Task: estimate the r²SCAN+U result for KNpGeBr6 (space group P-31c).
Answer: sizes of spin moments (with spin-orbit coupling, Np) 3.65 μB and net spin moment (with spin-orbit coupling) 3.88 μB per formula unit

Q: What does r2SCAN give for Sc2Rh3Sn (space group P-3m1)?
A: The mean Bader charge (Sc) is 1.59 e, the mean Bader charge (Rh) is -1.18 e and the mean Bader charge (Sn) is 0.36 e.

Q: What does r2SCAN give for LaCu2O4 (space group C2/c)?
A: The net magnetic moment is 0.00 μB/atom.

Task: estimate the r2SCAN result for AgPdTi2F11 (space group C2/m).
Answer: energy above hull 31 meV/atom, cohesive energy 4.59 eV/atom and density 4.16 g/cm³

Q: What does r2SCAN give for Rb2TlIrO4 (space group I-4m2)?
A: The electron mass (in the ab plane) is 1.4 m_e and the electron mass (along c) is 4.6 m_e.

Task: estimate the r2SCAN result for La2MnIr4As3 (space group P-4m2).
Answer: shear modulus 68.7 GPa, Young's modulus 181 GPa, Poisson ratio 0.31, density 11.9 g/cm³, hydrostatic bulk modulus 162 GPa and universal anisotropy index 0.04

Q: What does r2SCAN give for KBe2GaF8 (space group C2/m)?
A: The electron mass (along b) is 0.67 m_e, the electron mass (normal to the bc plane) is 0.74 m_e and the electron mass (along c) is 0.91 m_e.

Task: estimate the r²SCAN+rVV10 result for LaAgSe2 (space group P-42_1m).
Answer: electron mass (in the ab plane) 0.34 m_e and electron mass (along c) 0.27 m_e

Task: estimate the r²SCAN+rVV10 result for BaAu2BiSb (space group P2_1/m).
Answer: states at the Fermi level 0.34 per eV per atom

Q: What does r2SCAN give for Sc8PdCu2 (space group C2/m)?
A: The plasma frequency is 1.30 eV, the rms Fermi velocity is 1.52 ×10⁵ m/s, the resistivity times mean free path is 47.1 ×10⁻¹⁶ Ω m², the lowest plasma frequency is 1.11 eV, the highest plasma frequency is 1.49 eV and the resistivity times mean free path along best axis is 34.0 ×10⁻¹⁶ Ω m².

Task: estimate the r2SCAN result for Mn2CrGa (space group P4/mmm).
Answer: permittivity at 633 nm (ε1) -0.71 and permittivity at 633 nm (ε2) 18

Q: What does r2SCAN give for Y2(SeO3)3 (space group P-1)?
A: The theoretical band gap is 4.52 eV.

Q: What does r2SCAN give for RbInSnF6 (space group P312)?
A: The energy above hull is 93 meV/atom, the cohesive energy is 3.98 eV/atom, the density is 3.93 g/cm³ and the formation energy with spin-orbit coupling is -2.672 eV/atom.

Q: What does r2SCAN give for Ti2NiAl3 (space group P6_3/mmc)?
A: The mean Bader charge (Ti) is 1.07 e, the mean Bader charge (Ni) is -3.01 e and the mean Bader charge (Al) is 0.29 e.

Task: estimate the r2SCAN result for SrAl3 (space group P63/mmc).
Answer: electrons per atom (filled shells, Al 3p) 2.4 and band centre from the Fermi level (filled shells, Al 3p) -3.11 eV

Task: estimate the r2SCAN result for V3Ni5Sb5 (space group C2).
Answer: electrons per atom (filled shells, V 3d) 4.0, band centre from the valence band top (filled shells, V 3d) -1.93 eV, electrons per atom (filled shells, Ni 3d) 8.9, band centre from the valence band top (filled shells, Ni 3d) -2.44 eV, electrons per atom (filled shells, Sb 5s) 1.6 and band centre from the valence band top (filled shells, Sb 5s) -9.83 eV